DFT results

With GGA-PBEsol, we obtain for GaHfZr2N4 in P2/m (on the lattice of ScHfZr2N4) a K0 of 218 GPa.
Calculations on rock-salt ZrS in Fm-3m with GGA-PBEsol yield a K0 of 149 GPa.
Calculations on MgAg2MoSe4 in I-4 with HSE12s (remark: not the ground state) yield a K0 of 48 GPa.
With PET-OMat-S+D3(BJ) (machine-learned potential), we obtain for AuAgS in No. 46 (P1 atomic arrangement with 50% mixed pairs) a K0 of 33 GPa.
Calculations on PdK₂H₆ in No. 225 with SOGGA yield a K0 of 17 GPa.
Calculations on InAuZr in No. 215 with PET-OMAD-S (machine-learned potential) yield a K0 of 95 GPa.
With GGA-PBEsol, we obtain for In₂NiIr₂Hf₃Mg in No. 38 a K0 of 150 GPa.
Calculations on NbCu3 in Pm-3m with MACE-MPA-0 (machine-learned potential) yield a K0 of 125 GPa.
Calculations on Ca₃PBrCl₂ in No. 123 with r2SCAN meta-GGA yield a K0 of 43 GPa.
Calculations on Al₂STe₂ in No. 44 with BLYP yield a K0 of 19 GPa.
Calculations on Cu₄RbFr₃ in No. 47 with GGA-PBEsol yield a K0 of 11 GPa.
With PET-OMat-S (machine-learned potential), we obtain for SnBe₂SiPAs₃ in No. 1 a K0 of 70 GPa.